DFT results

| crystal | theory | remark | AF thermal conductivity at 300 K [W/mK] | thermal diffusivity coefficient at 300 K [mm²/s] |
|---|---|---|---|---|
| amorphous La36Ge9Te55 oxide | r2SCAN+rVV10 | a learned potential made the glass; this method failed its lab check; its conductivities tend to be low | 0.482 | 0.243 |
| a-Pb–Ge–Bi–Nb–O (16.6 at.% Pb, 9.9 at.% Ge, 8.3 at.% Bi, 4.7 at.% Nb and 60.6 at.% O) | r2SCAN+rVV10 | a learned potential made the glass; this method failed its lab check; its conductivities tend to be low | 0.412 | 0.212 |
| a-AsSbSe (atomic ratio As:Sb:Se = 20:34:46) | r2SCAN+rVV10 | a learned potential made the glass; this method failed its lab check; its conductivities tend to be low | 0.159 | 0.118 |
| amorphous In50Ga35Zn9Al6 oxide | r2SCAN+rVV10 | a learned potential made the glass; this method failed its lab check; its conductivities tend to be low | 0.745 | 0.302 |
| a-Si–Al–Ti–B–O (14.3 at.% Si, 11.1 at.% Al, 6.8 at.% Ti, 3.6 at.% B and 64.2 at.% O) | r2SCAN+rVV10 | a learned potential made the glass; this method failed its lab check; its conductivities tend to be low | 0.950 | 0.470 |
| a-GeAsSeS (atomic ratio Ge:As:Se:S = 31:22:21:26) | r2SCAN+rVV10 | a learned potential made the glass; this method failed its lab check; its conductivities tend to be low | 0.188 | 0.129 |
| a-SbTe (atomic ratio Sb:Te = 22:78) | r2SCAN+rVV10 | a learned potential made the glass; this method failed its lab check; its conductivities tend to be low | 0.161 | 0.141 |
| a-Nb–Ti–Ba–Si–O (18.6 at.% Nb, 5.7 at.% Ti, 4.1 at.% Ba, 3.2 at.% Si and 68.4 at.% O) | r2SCAN+rVV10 | a learned potential made the glass; this method failed its lab check; its conductivities tend to be low | 0.730 | 0.347 |
| amorphous As29Ge23S24Se24 | r2SCAN+rVV10 | a learned potential made the glass; this method failed its lab check; its conductivities tend to be low | 0.168 | 0.119 |
| a-Al–La–Si–O (24.4 at.% Al, 11.4 at.% La, 3.5 at.% Si and 60.7 at.% O) | r2SCAN+rVV10 | a learned potential made the glass; this method failed its lab check; its conductivities tend to be low | 0.894 | 0.409 |
| amorphous Si42Al40Zr18 oxide | r2SCAN+rVV10 | a learned potential made the glass; this method failed its lab check; its conductivities tend to be low | 0.885 | 0.440 |
| amorphous SiO2 | r2SCAN+rVV10 | a learned potential made the glass; this method failed its lab check; its conductivities tend to be low | 0.999 | 0.611 |
| a-Zn–Sn–Mg–O (16.7 at.% Zn, 16.3 at.% Sn, 8.8 at.% Mg and 58.2 at.% O) | r2SCAN+rVV10 | a learned potential made the glass; this method failed its lab check; its conductivities tend to be low | 0.827 | 0.313 |
| a-Si:H (65 at.% Si and 35 at.% H, 1.953 g/cc) | r2SCAN+rVV10 | a learned potential made the glass; the alloy has partly unmixed; this method failed its lab check; its conductivities tend to be low | 0.499 | 0.295 |
| amorphous C67H33 at 2.654 g/cm³ | r2SCAN+rVV10 | a learned potential made the glass; the glass is under strong stress; this method failed its lab check; its conductivities tend to be low | 1.78 | 0.905 |
| a-Al32.6Mg9.2O58.2 | r2SCAN+rVV10 | a learned potential made the glass; this method failed its lab check; its conductivities tend to be low | 1.51 | 0.611 |
| amorphous Si66N26C8 at 2.588 g/cm³ | r2SCAN+rVV10 | a learned potential made the glass; this method failed its lab check; its conductivities tend to be low | 0.894 | 0.473 |
| amorphous Hf62Al27Zr11 oxide | r2SCAN+rVV10 | a learned potential made the glass; this method failed its lab check; its conductivities tend to be low | 0.874 | 0.338 |
| a-GeSiTeSe (atomic ratio Ge:Si:Te:Se = 27:5:21:47) | r2SCAN+rVV10 | a learned potential made the glass; this method failed its lab check; its conductivities tend to be low | 0.135 | 0.112 |
| a-Si–La–Zr–O–N (21.2 at.% Si, 10 at.% La, 7.3 at.% Zr, 39.9 at.% O and 21.5 at.% N) | r2SCAN+rVV10 | a learned potential made the glass; this method failed its lab check; its conductivities tend to be low | 0.711 | 0.351 |
| a-Hf–Al–Si–O–N (26.9 at.% Hf, 6.7 at.% Al, 5.9 at.% Si, 30.3 at.% O and 30.3 at.% N) | r2SCAN+rVV10 | a learned potential made the glass; this method failed its lab check; its conductivities tend to be low | 0.724 | 0.307 |
| amorphous Si56Al30B14 oxide | r2SCAN+rVV10 | a learned potential made the glass; this method failed its lab check; its conductivities tend to be low | 0.916 | 0.503 |
| a-BN (atomic ratio B:N = 76:24, 2.393 g/cc) | r2SCAN+rVV10 | a learned potential made the glass; this method failed its lab check; its conductivities tend to be low | 1.71 | 0.702 |
| a-Si–Ca–Al–O–N (26.7 at.% Si, 9.8 at.% Ca, 4.5 at.% Al, 37.2 at.% O and 21.8 at.% N) | r2SCAN+rVV10 | a learned potential made the glass; this method failed its lab check; its conductivities tend to be low | 0.999 | 0.484 |
| a-Hf17.7Ti15.7O66.7 | r2SCAN+rVV10 | a learned potential made the glass; this method failed its lab check; its conductivities tend to be low | 0.911 | 0.348 |
| amorphous Ti86Ta14 oxide | r2SCAN+rVV10 | a learned potential made the glass; this method failed its lab check; its conductivities tend to be low | 1.09 | 0.419 |
| amorphous Hf70Lu30 oxynitride with 50% N | r2SCAN+rVV10 | a learned potential made the glass; this method failed its lab check; its conductivities tend to be low | 0.779 | 0.325 |
| amorphous Ge18Se82 | r2SCAN+rVV10 | a learned potential made the glass; this method failed its lab check; its conductivities tend to be low | 0.132 | 0.104 |
| a-SiC0.493 (2.352 g/cc) | r2SCAN+rVV10 | a learned potential made the glass; this method failed its lab check; its conductivities tend to be low | 0.764 | 0.431 |
| a-Al32Sc4.8La3.2O60 | r2SCAN+rVV10 | a learned potential made the glass; this method failed its lab check; its conductivities tend to be low | 1.21 | 0.516 |
| amorphous Hf51La29Sc20 oxynitride with 50% N | r2SCAN+rVV10 | a learned potential made the glass; this method failed its lab check; its conductivities tend to be low | 0.741 | 0.329 |
| a-La–Al–Hf–Si–O (15.4 at.% La, 10.5 at.% Al, 6.4 at.% Hf, 5.3 at.% Si and 62.3 at.% O) | r2SCAN+rVV10 | a learned potential made the glass; this method failed its lab check; its conductivities tend to be low | 0.722 | 0.329 |